First-principles data

At the DFT-PBEsol level, ordered Rb$_{0.5}$Na$_{0.5}$HO in #6 shows a mean nearest-neighbour (NN) distance of rubidium for a coordination number of 15 of 3.076 angstrom.